First-principles data

RuN2 [Pnnm], at 9 GPa by PBEsol → largest Ru–ligand distance in the first coordination shell 2.064 angstrom, change in cell volume -2.562 %